crystal; space group; case; functional; remark; result
PrIrGe; Pnma, no. 62; -; DFT (PBEsol); -; net spin moment 0.7 μB per atom
TaNb2N3; P-3m1, no. 164; neutral N vacancy (site 2 of 4), relative to the pure elements, supercell of 48 atoms; r2SCAN+SOC; doubtful: it includes the strain energy of another functional's geometry; E_form 3.2 eV
ZrTi4Ir; C2/m; (010) surface, 4.5 Å film; hybrid DFT (HSE06); doubtful: it includes the strain energy of another functional's geometry; E_surf 1.9 J m⁻²
Ba4CuAu2; C2/m, no. 12; -; hybrid DFT (HSE06); -; cell volume per atom 41 Å³ per atom